DFT results

Q: What does DFT (r2SCAN) give for W2VMo (#225) (lattice fixed to that of Nb2VMo)?
A: The lowest Γ-point phonon frequency excluding acoustic modes (imaginary reported as negative) is 148.4 cm^-1.

Task: estimate the PET-OMat-S (machine-learned potential) result for BeCu2Cl4 (#121) (under 8 GPa).
Answer: lowest Γ-point phonon frequency excluding acoustic modes (imaginary reported as negative) 48.42 cm^-1

Q: What does vdW-DF3-opt2 give for LiIrTe2 (#194)?
A: The lowest Γ-point phonon frequency excluding acoustic modes (imaginary reported as negative) is -33.74 cm^-1.

Task: estimate the DFT (LDA) result for Sc3AlSi2 (Immm) (+3.38% shear strain between [100] and [010]).
Answer: lowest Γ-point phonon frequency excluding acoustic modes (imaginary reported as negative) 148.8 cm^-1

Q: What does PET-OMAD-S+D3(BJ) (machine-learned potential) give for Li2TlGaTe4 (#82)?
A: The lowest Γ-point phonon frequency excluding acoustic modes (imaginary reported as negative) is 31.17 cm^-1.

Q: What does DFT (r2SCAN) give for ordered Mg0.5Cd0.25Zn0.25S (#8)?
A: The lowest Γ-point phonon frequency excluding acoustic modes (imaginary reported as negative) is 54.54 cm^-1, the orientationally averaged electronic relative permittivity εr,∞ is 4.521 and the n∞ (orientational average) is 2.126.

Task: estimate the DFT (r2SCAN) result for RbMg4P2Bi (#166).
Answer: lowest Γ-point phonon frequency excluding acoustic modes (imaginary reported as negative) 54.86 cm^-1

Q: What does DFT (r2SCAN) give for TaNi6Sn (P4/mmm) (+2% biaxial strain in the (110) plane, other dimensions held)?
A: The lowest Γ-point phonon frequency excluding acoustic modes (imaginary reported as negative) is 105.1 cm^-1.